{"compound": "alpha-gallium(III) nitride", "system": "Fe–F complex (Fe_Ga–F_i), N↑ − N↓ equivalent to 3 μB at q = +1 and 4 μB at q = 0, higher-lying local minimum at q = +1", "method": "DFT-r2SCAN", "remark": "the same atoms are lower as another defect; the pair isn't bound at some charges; one charge would lose its carrier to a band; from an extrapolated curve; such barriers missed their lab check, and real ones can be far lower", "classical capture barrier from the configuration-coordinate curves (electron capture at charge +1) [eV]": 1.98, "Marcus capture barrier (hole capture at charge 0) [eV]": 0.09}
{"compound": "baddeleyite-type hafnium dioxide", "system": "Nb–H complex (Nb_Hf–H_i), M_tot = 0 μ_B at q = 0, M_tot = 1 μ_B at q = -1", "method": "HISS", "remark": "such barriers missed their lab check, and real ones can be far lower", "classical capture barrier from the configuration-coordinate curves (electron capture at charge 0) [eV]": 0.20, "Marcus capture barrier (electron capture at charge 0) [eV]": 0.19}